Simulation summary

DFT-r2SCAN gives a neutral Ni vacancy in NiCdF6 [R-3] (32-atom cell, from the pure elements) an energy of formation of 10.8 eV.
DFT-PBEsol gives a neutral Y monovacancy (V_Y) in Mg3Y3Ir2Zn [P31m, trigonal] (27 atoms per supercell, pure elements as reference) an energy of formation of 1.7 eV.
BEEF-vdW predicts that neutral antisite Sn on the Se sublattice (Sn_Se) (site 1 of 3) in Sc6SnSe5 [C2/m, monoclinic] (36 atoms per supercell, pure elements as reference) (remark: doubtful: it includes the strain energy of another functional's geometry) has an energy of formation of 2.1 eV.
vdW-DF2 predicts that a neutral Al monovacancy (V_Al) in Zr5AlC2 [P-6m2, hexagonal] (32 atoms per supercell, pure elements as reference) (remark: doubtful: it includes the strain energy of another functional's geometry) has an energy of formation of 2.3 eV.
DFT-r2SCAN predicts that a neutral Ta monovacancy (V_Ta) in Zr5TaC2N4 [P-6m2, hexagonal] (48 atoms per supercell, pure elements as reference) has an energy of formation of 3.8 eV.
BEEF-vdW gives a neutral Ir-on-Sb antisite in Y5Ir2Sb [Fmmm] (32-atom cell, from the pure elements) (remark: doubtful: it includes the strain energy of another functional's geometry) an energy of formation of 0.6 eV.
DFT-PBEsol predicts that neutral antisite Sn on the Ti sublattice (Sn_Ti) in SnTiF6 [C2/c, monoclinic] (48 atoms per supercell, pure elements as reference) has an energy of formation of 4.6 eV.
DFT-PBEsol predicts that a neutral Sn-on-Ge antisite (site 1 of 4) in SnGe7 [P-4m2] (32-atom cell, Sn-rich) has an energy of formation of 0.2 eV.
DFT-r2SCAN gives a neutral P monovacancy (V_P) (site 4 of 8) in In4Ga3AlP8 [Pm, monoclinic] (32 atoms per supercell, pure elements as reference) an energy of formation of 2.8 eV.
SevenNet-l3i5 (machine-learned potential) gives a neutral As-on-Al antisite (site 8 of 8) in Al8PAs5Sb2 [Cm] (48-atom cell, from the pure elements) an energy of formation of 1.1 eV.
PET-OMAD-S (machine-learned potential) gives a neutral In monovacancy (V_In) (site 1 of 5) in In5GaAs6 [P3m1, trigonal] (36 atoms per supercell, pure elements as reference) an energy of formation of 3.1 eV.
DFT-PBEsol predicts that a neutral Rh monovacancy (V_Rh) (14-fold site) in HfRh3Ge2 [P63/mmc, hexagonal] (36 atoms per supercell, pure elements as reference) has an energy of formation of 2.1 eV.
rVV10 predicts that a neutral F vacancy (site 2 of 3) in PdF5 [C2/c] (36-atom cell, Pd-rich) has an energy of formation of 0.1 eV.
DFT-HSE06 predicts that a neutral Sn vacancy (site 5 of 5) in Sn5Si2Ge7 [R3m] (42-atom cell, from the pure elements) (remark: doubtful: it includes the strain energy of another functional's geometry) has an energy of formation of 0.6 eV.
DFT-HSE06 predicts that a neutral La-on-Zr antisite in LaZrTaN3 [P21/m] (24-atom cell, from the pure elements) (remark: doubtful: it includes the strain energy of another functional's geometry) has an energy of formation of 2.0 eV.
DFT-r2SCAN predicts that a neutral Co monovacancy (V_Co) (site 3 of 3) in Co3NiGe8 [C2, monoclinic] (36 atoms per supercell, pure elements as reference) has an energy of formation of 1.1 eV.
PET-OMAD-S (machine-learned potential) gives a neutral Pd monovacancy (V_Pd) in LiPd2 [Fd-3m, cubic] (24-atom simulation cell, Li-rich chemical potentials) an energy of formation of 1.2 eV.
MACE-MPA-0 (machine-learned potential) gives a neutral Al vacancy (14-fold site) in CaMn4Al8 [Immm] (26-atom cell, from the pure elements) an energy of formation of 2.0 eV.
r2SCAN+rVV10 gives a neutral native S interstitial (S_i) in Cd4ZnSSe4 [R3m, rhombohedral] (30 atoms per supercell, pure elements as reference) (remark: doubtful: it includes the strain energy of another functional's geometry) an energy of formation of 1.2 eV.
N12 predicts that a neutral O monovacancy (V_O) (site 1 of 3) in Ba3Fe3Si2TaO14 [P321, trigonal] (46 atoms per supercell, pure elements as reference) (remark: not the ground state; doubtful: it includes the strain energy of another functional's geometry) has an energy of formation of 5.5 eV.
DFT-PBEsol gives neutral antisite Se on the Ge sublattice (Se_Ge) (next to 1 S) in Ge6SSeTe4 [Pm, monoclinic] (24 atoms per supercell, pure elements as reference) an energy of formation of 0.8 eV.
PET-OMat-S (machine-learned potential) gives a neutral Te monovacancy (V_Te) (site 2 of 2) in In4BiTe3 [I4/mmm, tetragonal] (32 atoms per supercell, pure elements as reference) an energy of formation of 1.1 eV.
DFT-HSE06 predicts that a neutral Cl vacancy in a sheet of PdCl2 (36-atom cell, Pd-rich) has an energy of formation of 1.1 eV.
DFT-PBEsol gives a neutral Sb vacancy in Sc4SbS2 [P21/m] (28-atom cell, from the pure elements) (remark: doubtful: it relaxed to a cell whose proportions differ from the given one's by over 8%) an energy of formation of 3.3 eV.